Formula & Case & Method & Remark & 0 K dissociation energy [eV] \\
\hline
gas-phase dissociation SnMe2(NH2)⁺ → SnMe(NH2)⁺ + CH3 & - & ωB97M-V//ωB97X-D3(BJ) & not checked against measurements & 3.06 \\
dissociation of rearranged CHFBrI⁺ into CHBrI⁺ and F in the gas phase & - & ωB97M-V//ωB97X-D3(BJ) & not checked against measurements & 2.80 \\
gas-phase dissociation BH2(NMe2)⁺ → BH(NMe2)⁺ + H & - & ωB97M-V//ωB97X-D3(BJ) & not checked against measurements & 1.66 \\
the gas-phase dissociation S2Cl2⁻ → SSCl⁻ + Cl & parent molecule: disulfur dichloride & ωB97M-V//ωB97X-D3(BJ) & not checked against measurements; a ground state's spin is unsure & 1.93 \\
gas-phase dissociation Cr(acac)2⁺ → Cr(acac) + acac⁺ (rearranged) & acac: acetylacetonato & ωB97M-V//ωB97X-D3(BJ) & not checked against measurements & 7.07 \\
gas-phase NCO elimination from TeCl(NCO)⁻ yielding TeCl⁻ & - & ωB97M-V//ωB97X-D3(BJ) & not checked against measurements & 2.79 \\
gas-phase dissociation Mo(MeCp)(CO)(NO)⁻ → Mo(CO)(NO)⁻ + MeCp & - & ωB97M-V//ωB97X-D3(BJ) & not checked against measurements; spin-contaminated & 4.84 \\
the gas-phase dissociation SiF3(NEtMe)⁺ → SiF2(NEtMe)⁺ + F & - & ωB97M-V//ωB97X-D3(BJ) & not checked against measurements & 5.13 \\